DFT results

r²SCAN gives V6MoMn (space group R-3m, rhombohedral) a bulk modulus B of 151 GPa.